At the HSE06 level, AlN (F-43m, #216) (+4.5% uniaxial strain along [001]) shows a theoretical bandgap energy of 4.4 eV. In experiments on unstrained AlN (zinc blende, F-43m), the band gap is 5.34 eV (indirect).

According to DD-RSH-CAM, Au3LiNa2C6 (R32, #155) has a theoretical bandgap energy of 3.6 eV.

According to HSE06, AgLaO2 (P63/mmc, #194) has a theoretical bandgap energy of 4.2 eV.

According to PBEsol, PdRh2MgB (P4/mmm, #123) has a theoretical bandgap energy of 0.0 eV.

According to MS2, SiC (Cmmm) has a theoretical bandgap energy of 0.0 eV. Experiment gives SiC (phase not stated) a band gap of 2.3 eV (298 K, one of two polymorphs).

According to HSE06, MgZnO2 (P4/mmm) (+0.5% uniaxial strain along [110]) has a theoretical bandgap energy of 3.4 eV. When Mg0.5Zn0.5O (alloy) is measured, the band gap is 4.5 eV (film, metastable solid solution).

At the HISS level, Hg4MgSTe4 (Imm2, #44) (-1% uniaxial strain along [001]) shows a theoretical bandgap energy of 0.7 eV.

At the HSE06 level, AlNaH4 (Cmcm, #63) shows a theoretical bandgap energy of 6.0 eV.

At the PBE0 level, Ba3ZnN2O (P4/mmm) shows a theoretical bandgap energy of 2.0 eV.

According to HSE06+D3, HfTeHI (Cm) has a theoretical bandgap energy of 2.0 eV.

According to HSE12s+SOC, Al3Cu2NiZr3 (P-62m, #189) has a theoretical bandgap energy of 0.0 eV.

At the evGW0@r2SCAN level, GaBNP (Pmc21, #26) (-3.6% uniaxial strain along [100]) shows a theoretical bandgap energy of 1.3 eV.

At the HSE06 level, WHfS2Se2 (C2/m, #12) shows a theoretical bandgap energy of 0.0 eV.

At the PBEsol level, Cu2ZnSiS4 (Pmn21) (at 5 GPa) shows a theoretical bandgap energy of 1.6 eV. When Cu2ZnSiS4 (orthorhombic, wurtzite-derived, Pmn21) at ambient pressure is measured, the band gap is 3.04 eV.

At the HSEsol level, InTaS2 (P-6m2, #187) (-1.2% uniaxial strain along [0001]) shows a theoretical bandgap energy of 0.0 eV.

At the PBEsol level, Cu2HgGeS2Te2 (Fmm2) shows a theoretical bandgap energy of 0.0 eV.